{"compound": "AsGa3SeTe2", "space_group": "No. 8", "system": "Mn dopant on a Ga site", "method": "the study of a defect in HSE06 (with r²SCAN+rVV10's lattice and size correction)", "HSE06 acceptor ionisation energy of the defect, measured from the top of the valence band [eV]": 0.31, "ionisation energy of the defect's deepest level with respect to the nearer band edge (HSE06) [eV]": 0.31}
{"compound": "FeSi-type ruthenium monosilicide", "system": "Li dopant on a Ru site", "method": "a hydrogen-like model (on r²SCAN's band mass)", "remark": "a hydrogen-like estimate", "HSE06 acceptor ionisation energy of the defect, measured from the top of the valence band [eV]": 0.01, "ionisation energy of the defect's deepest level with respect to the nearer band edge (HSE06) [eV]": 0.01}
{"compound": "alpha-germanium monosulfide", "system": "vanadium dopant on a Ge site", "method": "the study of a defect in HSE06 (with r²SCAN+rVV10's lattice and size correction)", "HSE06 acceptor ionisation energy of the defect, measured from the top of the valence band [eV]": 1.65, "ionisation energy of the defect's deepest level with respect to the nearer band edge (HSE06) [eV]": 0.04}
{"compound": "As3Be2PSn2", "space_group": "No. 5", "system": "Mo dopant on a Sn site", "method": "the study of a defect in HSE06 (with r²SCAN's lattice and size correction)", "HSE06 acceptor ionisation energy of the defect, measured from the top of the valence band [eV]": 1.08, "ionisation energy of the defect's deepest level with respect to the nearer band edge (HSE06) [eV]": 0.29}
{"compound": "ilmenite-type lithium niobate", "space_group": "No. 148", "system": "missing O atom", "method": "the study of a defect in HSE06 (with r²SCAN's lattice and size correction)", "HSE06 acceptor ionisation energy of the defect, measured from the top of the valence band [eV]": 4.66, "HSE06-calculated depth of the deepest anion vacancy defect level, measured from the nearer of the VBM and CBM [eV]": 1.61, "donor level below the CBM (HSE06) [eV]": 1.61}